- ordered In0.25Ga0.75P0.75Sb0.25 (P3m1, no. 156), P = 3 GPa: DFT (r2SCAN) (remark: without LO-TO splitting) maximum zone-center phonon frequency (no LO-TO splitting) 384 cm^-1